When the reaction Mo(NtBu)2(NMe2)2 → Mo(NtBu)2(NMe2)* + NMe2* (Mo(NtBu)2(NMe2)2 = bis(tert-butylimido)bis(dimethylamido)molybdenum) at a full inhibitor layer of bis(dimethylamino)dimethylsilane (bound by SiMe2(NMe2)2 → SiC4H12N* + C2H6N*; 1.3 per nm²), less one molecule per cell, on clean (110) facet of W (1.48 nm² supercell, gas pressure 10 Pa) is calculated with transition-state theory on r2SCAN+rVV10 (remark: not checked against measurements; an unconfirmed saddle; the inhibitors move aside, over an unknown barrier; with estimated vibrations), the log10(k_rev/s⁻¹) at 250 °C is 6.9 and the log10 of the reactive sticking coefficient at 250 °C is 0.0.

We ran transition-state theory on r2SCAN+rVV10 on the reaction [C4H10N]* + Ru(tmm)(CO)3 → [C4H10N]Ru(tmm)(CO)2* + CO (Ru(tmm)(CO)3 = tricarbonyl(trimethylenemethane)ruthenium) at a full inhibitor layer of butylamine (bound by BuNH2 → C4H10N* + ½ H2; 5.6 per nm²), less one molecule per cell, on bare TiN(100) (1.78 nm² cell, gas at 10 Pa) (remark: not checked against measurements; a higher saddle may lie on the way; a spectator ligand has slipped on or left its metal; an unconfirmed saddle; with estimated vibrations) and found that its log10(k_rev/s⁻¹) at 250 °C is 9.7 and its log10 of the reactive sticking coefficient at 250 °C is -22.5.